Computed values

## SiV<sub>7</sub> (100) surface [No. 139], 8.4 Å film
HSE06 hybrid DFT results
density of states N(E) averaged over approximately E<sub>F</sub> ± 0.2 eV: 0.689 states/eV per atom

## Au<sub>2</sub>Mg<sub>3</sub>Pt (110) surface [No. 123], 6.7 Å film
HSE06 hybrid DFT results
density of states N(E) averaged over approximately E<sub>F</sub> ± 0.2 eV: 0.286 states/eV per atom

## N<sub>4</sub>Ti<sub>3</sub>V<sub>2</sub> (001) surface [No. 12], 12.4 Å film
HSE06 hybrid DFT results
density of states N(E) averaged over approximately E<sub>F</sub> ± 0.2 eV: 0.329 states/eV per atom

## SrZn, (001) slab, about 12 Å thick, with Cd for the outermost Zn
r2SCAN meta-GGA results
density of states N(E) averaged over approximately E<sub>F</sub> ± 0.2 eV: 0.859 states/eV per atom

## N<sub>5</sub>Nb<sub>2</sub>TiZr<sub>2</sub> (110) surface [No. 107], 4.4 Å film
DFT (PBEsol) results
density of states N(E) averaged over approximately E<sub>F</sub> ± 0.2 eV: 0.553 states/eV per atom

## Fe<sub>5</sub>Si (10-10) surface [No. 164], 6.8 Å film
r2SCAN meta-GGA results
density of states N(E) averaged over approximately E<sub>F</sub> ± 0.2 eV: 0.607 states/eV per atom
spin polarization near E<sub>F</sub>: -30.16 %
maximum local spin moment: 2.828 μB

## TaCo4Al5 [P4/mmm], (101) surface, 8.3 Å film
vdW-DF results
density of states N(E) averaged over approximately E<sub>F</sub> ± 0.2 eV: 0.693 states/eV per atom

## SiTaTe [No. 129], nanosheet, 1 layer
r2SCAN+D3(BJ) results
density of states N(E) averaged over approximately E<sub>F</sub> ± 0.2 eV: 0.403 states/eV per atom

## LaNi<sub>2</sub>ScSi<sub>2</sub> (11-20) surface [No. 164], 6.2 Å film
HISS results
density of states N(E) averaged over approximately E<sub>F</sub> ± 0.2 eV: 0.372 states/eV per atom

## SbZr (010) surface [No. 63], 15.6 Å film
HISS results
density of states N(E) averaged over approximately E<sub>F</sub> ± 0.2 eV: 0.504 states/eV per atom

## PtCoGe, (010) film, about 9 Å thick (on the ordered crystal's own axes), with Ru for the outermost Co
HISS results
density of states N(E) averaged over approximately E<sub>F</sub> ± 0.2 eV: 0.274 states/eV per atom
spin polarization near E<sub>F</sub>: 16.24 %
maximum local spin moment: 1.876 μB

## Ge<sub>2</sub>La<sub>3</sub>Pt<sub>4</sub> (110) surface [No. 12], 8.0 Å film
DFT (PBEsol) results
density of states N(E) averaged over approximately E<sub>F</sub> ± 0.2 eV: 0.671 states/eV per atom